DFT results

crystal; space group; theory; result
L21 Ru₂VGe(1 1 0) surface; -; r2SCAN+rVV10; surface energy 2.27 J/m²
tetragonal Mg₂HgCdS₄; I4̄2m, tetragonal; r²SCAN; volume 24.0 Å³ per atom